DFT results

Crystal	Space group	System	Theory	Result
PtTe2	P-3m1	(11-20) surface, 10.1 Å film	LDA	mean nearest-neighbour distance 2.581 Å; slab thickness between the outermost nuclei 7.883 Å; minimum interatomic distance 2.562 Å
Mo₃SeS₂Te₃	-	two-dimensional structure	r²SCAN	mean nearest-neighbour distance 2.536 Å; height difference Δz between the highest and lowest atoms 3.509 Å; a 5.872 Å; average distance between Se and its 3 nearest neighbours 2.567 Å; average distance between S and its 3 nearest neighbours 2.426 Å
lithium fluoride (110) surface	-	21.3 Å slab	GGA-PBEsol	mean nearest-neighbour distance 1.968 Å; slab thickness between the outermost nuclei 19.76 Å; minimum interatomic distance 1.874 Å
Al₂CuAg	-	(110)-oriented film, approximately 8 Å thick, with Pd on the outermost Ag sites	LDA	mean nearest-neighbour distance 2.518 Å; height difference Δz between the highest and lowest atoms 6.196 Å; separation between a replacement atom and the closest atom in the rest of the thin film 2.485 Å
TaGe2	P6222	(0001) surface, 9.0 Å film	GGA-PBEsol	mean nearest-neighbour distance 2.613 Å; slab thickness between the outermost nuclei 7.099 Å; minimum interatomic distance 2.556 Å
monoclinic Sb₄SeTe₅	P2/m	two-dimensional structure, 2-layer	PBE+D3(BJ)	mean nearest-neighbour distance 2.997 Å; height difference Δz between the highest and lowest atoms 17.35 Å; average interlayer spacing 9.966 Å
PtGe2	Pnnm	(010) surface, 12.4 Å film	GGA-PBEsol	mean nearest-neighbour distance 2.479 Å; slab thickness between the outermost nuclei 10.71 Å; minimum interatomic distance 2.445 Å
monoclinic ZnMgO₂ (010) surface	Cm	8.1 Å slab	LDA	mean nearest-neighbour distance 1.902 Å; slab thickness between the outermost nuclei 6.473 Å; minimum interatomic distance 1.836 Å
rock-salt RbBr	Fm-3m	(110) surface, 7.3 Å film	GGA-PBEsol	mean nearest-neighbour distance 3.368 Å; slab thickness between the outermost nuclei 4.743 Å; minimum interatomic distance 3.349 Å
wurtzite aluminum antimonide (112̄0) surface	-	10.9 Å slab	GGA-PBEsol	mean nearest-neighbour distance 2.651 Å; slab thickness between the outermost nuclei 9.159 Å; minimum interatomic distance 2.623 Å
tetragonal In₂SbAs (100) surface	P4̄m2	15.9 Å slab	GGA-PBE	mean nearest-neighbour distance 2.745 Å; slab thickness between the outermost nuclei 14.46 Å; minimum interatomic distance 2.649 Å
tetragonal Al₅Ni₄Co (110) surface	P4/mmm	8.0 Å slab	GGA-PBEsol	mean nearest-neighbour distance 2.419 Å; slab thickness between the outermost nuclei 6.264 Å; minimum interatomic distance 2.363 Å
Ta2Se3S	-	sheet	GGA-PBEsol	mean nearest-neighbour distance 2.513 Å; height difference Δz between the highest and lowest atoms 3.480 Å; a 6.767 Å; b 11.78 Å; average distance between S and its 3 nearest neighbours 2.443 Å; average distance between Se and its 3 nearest neighbours 2.594 Å
InScYN₃	-	(010)-oriented film, ca. 7 Å thick, in the ordered crystal's own setting, outermost Y sites occupied by Al	GGA-PBE	mean nearest-neighbour distance 2.177 Å; height difference Δz between the highest and lowest atoms 4.661 Å; separation between a replacement atom and the closest atom in the rest of the thin film 1.981 Å
orthorhombic Al₂GaSb₂As (100) surface	Imm2	6.4 Å slab	r²SCAN	mean nearest-neighbour distance 2.521 Å; slab thickness between the outermost nuclei 4.830 Å; minimum interatomic distance 2.421 Å
orthorhombic MoSeTe	Pmn2₁	two-dimensional structure, 4-layer	r2SCAN+D3(BJ)	mean nearest-neighbour distance 2.603 Å; height difference Δz between the highest and lowest atoms 24.95 Å; average interlayer spacing 7.013 Å
tetragonal BiLaO₂I₂	P4mm	two-dimensional structure, 3-layer	PBE+D3(BJ)	mean nearest-neighbour distance 2.724 Å; height difference Δz between the highest and lowest atoms 24.31 Å; average interlayer spacing 9.069 Å
monoclinic Pt₂SSe₂Te (010) surface	Cm	5.7 Å slab	GGA-PBEsol	mean nearest-neighbour distance 2.402 Å; slab thickness between the outermost nuclei 3.765 Å; minimum interatomic distance 2.263 Å
PdAuSn2	P-3m1	(10-10) surface, 14.6 Å film	GGA-PBE	mean nearest-neighbour distance 2.756 Å; slab thickness between the outermost nuclei 13.12 Å; minimum interatomic distance 2.727 Å
trigonal NiTeSe (112̄0) surface	P3m1	9.3 Å slab	r²SCAN	mean nearest-neighbour distance 2.371 Å; slab thickness between the outermost nuclei 7.758 Å; minimum interatomic distance 2.273 Å
orthorhombic Al₂Ga₂Sr (010) surface	Imm2	8.9 Å slab	GGA-PBEsol	mean nearest-neighbour distance 2.750 Å; slab thickness between the outermost nuclei 6.880 Å; minimum interatomic distance 2.557 Å
Zn3SiSe	P3m1	sheet, 2 layers	r2SCAN+D3(BJ)	mean nearest-neighbour distance 2.435 Å; height difference Δz between the highest and lowest atoms 10.93 Å; average interlayer spacing 6.998 Å
tetragonal Ru₂YSi₂ (100) surface	I4/mmm	8.3 Å slab	GGA-PBEsol	mean nearest-neighbour distance 2.487 Å; slab thickness between the outermost nuclei 6.233 Å; minimum interatomic distance 2.328 Å
alpha-zirconium nitride iodide	Pmmn	two-dimensional structure, 1-layer	r2SCAN+D3(BJ)	mean nearest-neighbour distance 2.420 Å; height difference Δz between the highest and lowest atoms 6.326 Å; a 3.745 Å; b 4.102 Å
cubic PtSrSi (001) surface	P2₁3	6.5 Å slab	GGA-PBEsol	mean nearest-neighbour distance 2.542 Å; slab thickness between the outermost nuclei 5.050 Å; minimum interatomic distance 2.278 Å
monoclinic TaLa₂LiO₆ (010) surface	P2₁/c	5.8 Å slab	GGA-PBEsol	mean nearest-neighbour distance 1.999 Å; slab thickness between the outermost nuclei 5.077 Å; minimum interatomic distance 1.866 Å
tetragonal PbCdO₂	P4mm	two-dimensional structure, 2-layer	rev-vdW-DF2	mean nearest-neighbour distance 2.255 Å; height difference Δz between the highest and lowest atoms 5.840 Å; average interlayer spacing 4.082 Å
WC-type niobium nitride (112̄0) surface	-	8.8 Å slab	GGA-PBEsol	mean nearest-neighbour distance 2.141 Å; slab thickness between the outermost nuclei 7.151 Å; minimum interatomic distance 2.043 Å
monoclinic magnesium metagermanate (100) surface	C2/m	21.3 Å slab	GGA-PBEsol	mean nearest-neighbour distance 1.867 Å; slab thickness between the outermost nuclei 20.15 Å; minimum interatomic distance 1.739 Å
trigonal Zn₂CaAsSb (112̄0) surface	P3m1	4.3 Å slab	GGA-PBEsol	mean nearest-neighbour distance 2.591 Å; slab thickness between the outermost nuclei 2.978 Å; minimum interatomic distance 2.431 Å
trigonal NiCoAs₂ (112̄0) surface	P3̄m1	9.0 Å slab	GGA-PBE	mean nearest-neighbour distance 2.332 Å; slab thickness between the outermost nuclei 7.411 Å; minimum interatomic distance 2.242 Å
ruthenium (101̄0) surface	-	7.0 Å slab	GGA-PBEsol	mean nearest-neighbour distance 2.596 Å; slab thickness between the outermost nuclei 5.181 Å; minimum interatomic distance 2.594 Å